Computed values

Ti4ON3 (Pm-3m, no. 221), T = 300 K by r2SCAN (remark: metallic, and in good metals electrons carry most of the heat; the lattice part leaves out scattering by electrons, so may be too high) => Wiedemann–Franz estimate of κ_e at T = 300 K 26 W/m-K, κ_ph 57 W/m-K, isotopically pure lattice thermal conductivity 65 W/m-K, κ_lat (grain size 100 nm) 22 W/m-K, lattice heat diffusivity 17 mm²/s, volumetric heat capacity at constant volume 3.31 MJ/(m³ K), heat-capacity-weighted anharmonic phonon linewidth as a percentage of frequency 0.94
Au5Cs7O2 (Immm, no. 71) by r2SCAN => wavenumber ν̃ of the most intense IR line 504 1/cm, IR intensity of the most intense mode 1148 km/mol, summed IR intensity ΣI_IR 2353 km/mol, highest polar longitudinal optical phonon frequency 531 1/cm